optB88-vdW//rev-vdW-DF2 run on Al(C2H5)3Br on Al-terminated ZrAl3(110) with the ZrAl₃-type (D0₂₃) structure (remark: the same calculation in rev-vdW-DF2 missed its lab check) finished: reaction energy to form it from solid aluminum and gaseous HBr, CH4 and H2 = 1.28 eV
DD-PBE0 on HSE06 geometries run on monoclinic gallium sesquioxide, complex formed by Mg substituting for Ga and C substituting for O (Mg(Ga)–C(O)), charge 0, spin 1/2, on the O site with 3 Ga at a mean 1.91 Å and the Ga site with 6 O at a mean 2.00 Å, about C1 symmetry, nucleus: C with 1 O at 1.42 Å and 2 Ga at 1.93 to 2.02 Å, part of the defect and with the most spin finished: A_iso(¹³C) = 97.1 MHz, dipolar ¹³C hyperfine coupling constant T (A∥ = a_iso + 2T) = 66.6 MHz, spin density integrated over the atom's Voronoi cell = 0.713 electrons
B3LYP-D4/C-PCM run on first intermediate in HF-induced Ge–Si bond rupture in water for a Ge(SiH3)(OH)F–SiH3 cluster representing SiGe, 3 further explicit waters, etchant at 1 mol/L, associative path; at this point: adduct finished: r(Ge–Si_leaving) = 2.396 Å
rev-vdW-DF2 run on reaction Ru(acac)2(CO)2* → Ru(acac)(CO)2* + acac* on Al-terminated RuAl(100) precovered with 1.9 CH3CH(CH2)CH3 per nm², 1.61 nm² cell, acac: acetylacetonate (remark: this method missed its lab check on clean surfaces' barriers) finished: intrinsic activation energy of the surface step, from the adsorbed reactant = 0.16 eV
r²SCAN run on Ag at the coincidence-site interface formed by joining Cu(111) to W(110), substituting on the most compressed Cu site, solute coverage 1 atom/1.11 nm², coincidence of 10:8 surface cells, twist angle 5.3°, in-plane strain in W of -0.3% and -2.3% (remark: not checked against measurements; an idealized interface, with no sites tried inside the W) finished: solute binding energy relative to a substitutional site in bulk Cu, negative if bound = 0.01 eV
r²SCAN run on Al on Ga's site with added F near the interface of amorphous SiO2 on amorphous InGaZnO4 (model 2), 2.3 Å into the amorphous InGaZnO4 from interface 1 (remark: one site in one model; includes a wider rearrangement of the stack; not checked against measurements) finished: binding energy relative to interstitial F 7.0 Å into amorphous InGaZnO4, bound positive, Fermi level at the amorphous InGaZnO4 valence band edge = 0.66 eV
r2SCAN-D4//ωB97X-D3(BJ) run on the gas-phase ligand exchange Ti(CH3)Cl3 + AlCl3 → TiCl4 + Al(CH3)Cl2 (remark: not checked against measurements) finished: enthalpy of the singlet transition state relative to the separated reactants at 298 K = -2.8 kJ/mol
PBEsol on HSE06 geometries run on amorphous InGaZnO4 with an amorphous Al2O3 overlayer, O vacancy with added 2 Cl (charge 0; 0.9 Å into the amorphous InGaZnO4 from the interface; nearest its centre are Al at 1.3 Å, O at 1.3 Å and O at 1.9 Å) in a stack (remark: atoms' shifts narrowly missed their lab check; one small model of the interface; includes a wider rearrangement of the stack) finished: initial-state Al 2p binding energy shift due to the defect, for a single atom 1.3 Å from the defect centre = 0.41 eV, initial-state O 1s binding energy shift due to the defect, for a single atom 1.3 Å from the defect centre = 0.13 eV, initial-state O 1s binding energy shift due to the defect, for a single atom 1.9 Å from the defect centre = 0.40 eV, initial-state Zn 2p binding energy shift due to the defect, for a single atom 2.1 Å from the defect centre = -0.07 eV, initial-state O 1s binding energy shift due to the defect, for a single atom 2.6 Å from the defect centre = 0.32 eV, initial-state Al 2p binding energy shift due to the defect, for a single atom 3.0 Å from the defect centre = 0.23 eV